DFT results

monoclinic ZrO2 (space group P2_1/c), aluminum-carbon pair (Al_Zr–C_O), charge +2, spin 1/2, on the O site with 3 Zr at a mean 2.09 Å, about C1 symmetry, nucleus: Zr with 7 O at 2.03 to 2.36 Å, 3.41 Å from the atom with the most spin by HSE (remark: the isotropic part is numerically unsure by about 3 MHz; the isotropic part lacks core polarization) => isotropic component of the ⁹¹Zr hyperfine tensor -6.49 MHz